DFT results

crystal & space group & system & method & remark & result \\
\hline
Al$_{2}$AsBi (110) surface & No. 122 & 4.3-Å-thick slab & HSE12+SOC & - & VBM depth below vacuum 5.45 eV \\
CaYPd6 & P-6m2 & neutral Ca-on-Y antisite, 48-atom cell & rev-vdW-DF2 & - & electronic density of states near the Fermi level (within about 0.4 eV) 0.775 states/eV per atom \\
GdInO$_{3}$ & No. 185 & Zr dopant on an In site, 1 out of 6 & DFT-HSE06 & - & calculated widest band gap in the vicinity of the Fermi level 3.245 eV; calculated highest occupied to lowest unoccupied eigenvalue gap 0.000 eV \\
YNbIr$_{2}$Sb$_{2}$ (010) surface & No. 31 & 9.0-Å-thick slab & PET-MAD-S 1.6+D3(BJ) (machine-learned potential) & - & γ$_{surf}$ 1.45 J m⁻² \\
Cd4HgSe5 & I-4m2 & - & DFT-r2SCAN & - & ΔH$_{f}$ -0.66 eV per atom \\
SrTaNO$_{2}$ & No. 108 & Ba dopant on a Sr site, 1 out of 8 & DFT-r2SCAN & - & substitution energy 0.37 eV \\
Zr$_{2}$TiN (10$\bar{1}$0) surface & No. 194 & 11.0-Å-thick slab & DFT (LDA) & - & electronic density of states near the Fermi level (within about 0.2 eV) 1.311 states/eV per atom \\
terlinguaite (Hg$_{2}$OCl) & - & neutral O vacancy, supercell of 32 atoms & DFT-PBEsol & doubtful: it relaxed to a cell whose proportions differ from the given one's by over 8% & calculated widest band gap in the vicinity of the Fermi level 1.403 eV; calculated highest occupied to lowest unoccupied eigenvalue gap 1.403 eV \\
Mg$_{2}$Pt$_{3}$Pd$_{8}$ & No. 2 & neutral Mg vacancy, supercell of 26 atoms & DFT-r2SCAN & - & electronic density of states near the Fermi level (within about 0.4 eV) 1.138 states/eV per atom \\
Co$_{7}$Ge$_{3}$Si & No. 156 & - & DFT-r2SCAN & - & maximum spin magnetic moment on a single atom 1.832 μB \\
TiAl3-type Pd3In & I4/mmm & Hg substituting for In, 1 in 8 & DFT-r2SCAN & - & substitution energy 1.24 eV \\
YAg$_{2}$GaAl & No. 129 & - & DFT-PBEsol & - & electronic density of states near the Fermi level (within about 0.2 eV) 0.531 states/eV per atom \\
Sc2AuAl3 & P63/mmc & - & PET-OMAD-S (machine-learned potential) & - & C44 56.39 GPa; Hill-averaged Poisson ratio 0.248; longitudinal sound speed in the polycrystalline material 5.447 km/s; speed of sound (shear waves, polycrystal) 3.155 km/s; Debye temperature from elastic constants 401.4 K \\
Pb6SSe4Te & P1 & - & DFT-r2SCAN & - & calculated widest band gap in the vicinity of the Fermi level 0.753 eV; calculated highest occupied to lowest unoccupied eigenvalue gap 0.753 eV \\
Y$_{6}$GaSb$_{2}$ (10$\bar{1}$0) surface & No. 189 & 14.1-Å-thick slab & PET-OMat-S (machine-learned potential) & - & γ$_{surf}$ 0.78 J m⁻² \\
orthorhombic BeSiN2 & Pna21 & Nb substituting for Si, 1 in 8 & DFT-r2SCAN & - & substitution energy 3.50 eV \\
MgZn4S4Te & R3m & - & DFT-PBEsol & - & compression modulus 66 GPa \\
TiTaC & No. 160 & neutral C vacancy (site 1 of 2), supercell of 24 atoms & DFT (LDA) & - & electronic density of states near the Fermi level (within about 0.4 eV) 0.675 states/eV per atom \\
TiV$_{6}$Mo$_{5}$ & No. 65 & - & HSEsol & - & electronic density of states near the Fermi level (within about 0.4 eV) 0.860 states/eV per atom \\
BaCaAg$_{2}$Zn$_{2}$ & No. 164 & - & DFT-PBEsol & - & ΔH$_{f}$ -0.25 eV per atom \\
MgCd$_{2}$SnO$_{4}$ & No. 38 & neutral Cd-on-Mg antisite defect, supercell of 32 atoms & GW (G0W0 from r²SCAN) & - & calculated highest occupied to lowest unoccupied eigenvalue gap 1.332 eV \\
Cs$_{2}$NaVF$_{6}$ & No. 166 & - & DFT-r2SCAN & - & maximum spin magnetic moment on a single atom 1.676 μB \\
PbBPO5 & P3221 & - & DFT-HSE06 & - & calculated bandgap 6.05 eV \\
CaYCu$_{2}$Ge$_{2}$ & No. 164 & neutral Cu-on-Ge antisite defect, supercell of 24 atoms & mBEEF & - & electronic density of states near the Fermi level (within about 0.4 eV) 0.420 states/eV per atom \\